SbSAt in P2_1/m, no. 11 by LDA => hole effective mass (harmonic mean over directions) 0.542 m₀, Hill shear modulus 6.30 GPa, isotropic Young's modulus in the Voigt–Reuss–Hill (VRH) scheme 17.09 GPa, isotropic Poisson ratio (VRH) 0.356, polycrystalline longitudinal sound velocity 2.148 km s⁻¹